{"compound": "methylated amorphous SiO2 (a model of SiOCH), with 2.8 Si-CH3 and 1.4 OH per nm², carrying the product of O-H* + Mo(PhEt)2 → O-Mo(PhEt)(PhEt·H)*", "system": "reaction Mo(PhEt)(PhEt·H)* + H2 → Mo(PhEt·H)(H2)* + PhEt (with the co-reactant's H-H bond parted), 1.45 nm² cell, gas at 10 Pa", "method": "transition-state theory on HSE06-D3(BJ)//r²SCAN+rVV10", "remark": "not checked against measurements; a lower path may exist; an approximate top, which may be no true saddle; its electronic state is in doubt; one patch of a glass that a learned potential made; the precursor's own reaction is doubtful; the slab may have a lower form; with estimated vibrations", "log10(net TOF / s⁻¹) at 150 °C, without competing reactions": -9.8, "log10(net TOF / s⁻¹) at 250 °C, without competing reactions": -7.4, "log10(net TOF / s⁻¹) at 350 °C, without competing reactions": -5.7, "log10(net TOF / s⁻¹) at 450 °C, without competing reactions": -4.5}
{"compound": "clean TiN(100) surface", "system": "reaction [C4H9S]* + InCp → C5H5* + [C4H9S]In (InCp = (cyclopentadienyl)indium) at a full inhibitor layer of butanethiol (bound by BuSH → C4H9S* + ½ H2; 5.6 per nm²), A = 1.78 nm², P = 10 Pa", "method": "transition-state theory on r²SCAN+rVV10", "remark": "not checked against measurements; from a constrained structure, not a true saddle; the final products' energy is unknown; the reference layer relaxed to a lower form; with estimated vibrations", "log10(net TOF / s⁻¹) at 150 °C, without competing reactions": -40.0, "log10(net TOF / s⁻¹) at 250 °C, without competing reactions": -32.3, "log10(net TOF / s⁻¹) at 350 °C, without competing reactions": -27.0}
{"compound": "amorphous HfO2 with 6.7 OH per nm²", "system": "reaction O-[C3H9Si]* + ZrCl4 → O-ZrCl3* + [C3H9Si]Cl at a full inhibitor layer of (dimethylamino)trimethylsilane (bound by SiMe3(NMe2) + H* → SiC3H9* + C2H7N; 2.5 per nm²), 1.19 nm² cell, gas at 10 Pa", "method": "transition-state theory on rev-vdW-DF2//r²SCAN+rVV10", "remark": "not checked against measurements; one patch of a glass that a learned potential made; with estimated vibrations", "log10(net TOF / s⁻¹) at 150 °C, without competing reactions": -5.3, "log10(net TOF / s⁻¹) at 250 °C, without competing reactions": -4.6, "log10(net TOF / s⁻¹) at 350 °C, without competing reactions": -4.0}
{"compound": "bare W(110) surface", "system": "reaction Hf(MeCp)2Me2 → Hf(MeCp)Me2* + MeCp* (Hf(MeCp)2Me2 = dimethylbis(methylcyclopentadienyl)hafnium) at a full inhibitor layer of acetylacetone (enol) (bound by Hacac → C5H7O2* + ½ H2; 2.7 per nm²), A = 1.48 nm², P = 10 Pa", "method": "transition-state theory on optB88-vdW//r²SCAN+rVV10", "remark": "not checked against measurements; from a constrained structure, not a true saddle; the final products' energy is unknown; the inhibitors move aside, over an unknown barrier; with estimated vibrations", "log10(net TOF / s⁻¹) at 150 °C, without competing reactions": -81.2, "log10(net TOF / s⁻¹) at 250 °C, without competing reactions": -66.3, "log10(net TOF / s⁻¹) at 350 °C, without competing reactions": -56.1}
{"compound": "bare Cu(111)", "system": "reaction Hf(NMe2)4 → C8H23HfN4* + H* (by C-H scission; Hf(NMe2)4 = tetrakis(dimethylamido)hafnium) at a full inhibitor layer of isopropanol (bound by iPrOH → C3H7O* + ½ H2; 3.4 per nm²), 1.48 nm² cell, gas at 10 Pa", "method": "transition-state theory on rev-vdW-DF2//r²SCAN+rVV10", "remark": "not checked against measurements; assumes that the H is carried off; with estimated vibrations", "log10(net TOF / s⁻¹) at 150 °C, without competing reactions": -15.5, "log10(net TOF / s⁻¹) at 250 °C, without competing reactions": -13.6, "log10(net TOF / s⁻¹) at 350 °C, without competing reactions": -12.3}
{"compound": "bare Ru(0001) surface", "system": "reaction Ru(EtCp)2 → C14H17Ru* + H* (by C-H scission; Ru(EtCp)2 = bis(ethylcyclopentadienyl)ruthenium) at a full inhibitor layer of (3-aminopropyl)triethoxysilane (bound by APTES → SiC9H22NO3* + ½ H2; 1.3 per nm²), less one molecule per cell,, A = 1.57 nm², P = 10 Pa", "method": "transition-state theory on optB88-vdW//r²SCAN+rVV10", "remark": "not checked against measurements; a higher saddle may lie on the way; assumes that the H is carried off; with estimated vibrations", "log10(net TOF / s⁻¹) at 150 °C, without competing reactions": 4.2, "log10(net TOF / s⁻¹) at 250 °C, without competing reactions": 4.1, "log10(net TOF / s⁻¹) at 350 °C, without competing reactions": 4.1}